Calculated properties

At the HSEsol level, TaCuAl (Imma) shows a volume per atom of 14.1 Å^3/atom.